DFT results

When the first transition state in the aqueous cleavage of the B-O bond of B(OH)2-OSi(OH)3 (a cluster model of borosilicate glass) by HF2⁻ (1 further explicit water, etchant at 1 mol/L, associative path; at this point: B-F forms and H transfer) is calculated with ωB97M-V/SMD//B3LYP-D4, the B-O Wiberg bond order (bond to the leaving group) is 0.89, the central B atomic charge (IAO) is 0.94 e, the leaving O atom charge (IAO) is -0.89 e and the Wiberg bond index (WBI) for the incipient B–F bond is 0.27.